Computed values

Calculations on one impact of a neutral 50 eV Ar atom on bare monoclinic HfO2(-111) (incident at 55° from the normal, on a line that passes 1.49 Å from O 0.6 Å below the top and 0.70 Å from Hf 0.9 Å below the top, slab at 0 K, at the moment of the greatest force on the projectile) with r2SCAN molecular dynamics (remark: one trajectory, not a mean) yield a force on the projectile of 73.2 eV/Å, a distance from the projectile to the nearest Hf atom of 1.57 Å, a depth of the projectile (below the host's highest atom, negative above it) of 0.15 Å and a kinetic energy of the projectile of 18.97 eV.

Calculations on one impact of a neutral 35 eV Ar atom on structurally rearranged model of a-Si3N4 with F and NH species (incident along the normal, aimed at a point 0.1 Å from the middle of the widest gap between the top atoms, trajectory axis 0.24 Å from H sitting 1.7 Å below the top and 0.37 Å from N sitting 2.5 Å below the top, slab temperature 0 K, at maximum force on the projectile) with r2SCAN molecular dynamics (remark: one trajectory, not a mean; a learned potential made the glass) yield a force on the projectile of 25.2 eV/Å, a distance from the projectile to the nearest N atom of 1.69 Å and a kinetic energy of the projectile of 15.73 eV.

Calculations on one impact of a neutral 25 eV Ar atom on bare Al(111) slab (θi = 0° from the normal, aim point 0.1 Å off the topmost Al, impact parameter b = 0.10 Å (top Al) and 1.54 Å (Al, 2.5 Å deep), T_slab = 0 K, at peak projectile force F_max) with r2SCAN molecular dynamics (remark: one trajectory, not a mean) yield a force on the projectile of 41.0 eV/Å, a distance from the projectile to the nearest Al atom of 1.51 Å, a depth of the projectile (below the host's highest atom, negative above it) of -1.31 Å and a kinetic energy of the projectile of 8.35 eV.

With r2SCAN molecular dynamics, we obtain for one impact of a neutral 35 eV Ar atom on (2×1) O overlayer of 0.5 ML coverage on Mo(110), O in threefold hollows (normal incidence, aimed 0.1 Å from the highest Mo atom, on a line passing 1.77 Å from O 1.1 Å above the top and 1.78 Å from O 1.1 Å above the top, slab at 0 K, at the moment of greatest force on the projectile) (remark: one trajectory, not a mean) a force on the projectile of 79.2 eV/Å, a distance from the projectile to the nearest Mo atom of 1.48 Å, a depth of the projectile (below the host's highest atom, negative above it) of -1.40 Å and a kinetic energy of the projectile of 5.62 eV.

With r2SCAN molecular dynamics, we obtain for one impact of a neutral 5 eV Cl atom on amorphous SiO2 (1.4 free OH nm⁻²) (impacting along the normal, in-plane distances 0.34 Å from O (0.6 Å below the top) and 1.46 Å from Si (1.2 Å below the top), at 0 K, when the force on the projectile peaks) (remark: one trajectory, not a mean; a learned potential made the glass) a force on the projectile of 8.0 eV/Å, a distance from the projectile to the nearest O atom of 1.82 Å and a depth of the projectile (below the host's highest atom, negative above it) of -0.96 Å.

Calculations on one impact of a neutral 25 eV Cl atom on free sheet of graphene (normal incidence, impact parameters 1.10 Å and 1.11 Å to two topmost C atoms, T = 0 K, at maximum force on the projectile) with r2SCAN molecular dynamics (remark: one trajectory, not a mean) yield a force on the projectile of 23.4 eV/Å, a distance from the projectile to the nearest C atom of 1.53 Å, a depth of the projectile (below the host's highest atom, negative above it) of -0.88 Å and a kinetic energy of the projectile of 7.31 eV.

Calculations on one impact of a neutral 25 eV Ar atom on monolayer hexagonal BN (h-BN), freestanding (incident along the normal, aimed at a point 0.1 Å from the middle of the widest gap between the top atoms, on a line that passes 1.35 Å from N at the top and 1.38 Å from B at the top, slab at 0 K, at the moment of the greatest force on the projectile) with r2SCAN molecular dynamics (remark: one trajectory, not a mean) yield a force on the projectile of 24.1 eV/Å, a distance from the projectile to the nearest B atom of 1.89 Å, a depth of the projectile (below the host's highest atom, negative above it) of -1.15 Å and a kinetic energy of the projectile of 9.16 eV.

With r2SCAN molecular dynamics, we obtain for one impact of a neutral 50 eV Ar atom on AlN(0001) with 0.75 ML NH2 and 0.25 ML NH3 on top Al sites (incident along the normal, on a line that passes 0.88 Å from H 0.5 Å above the top and 0.77 Å from H 0.3 Å above the top, slab at 0 K, at the moment of the greatest force on the projectile) (remark: one trajectory, not a mean) a force on the projectile of 34.7 eV/Å, a distance from the projectile to the nearest N atom of 1.55 Å, a depth of the projectile (below the host's highest atom, negative above it) of -1.33 Å and a kinetic energy of the projectile of 31.21 eV.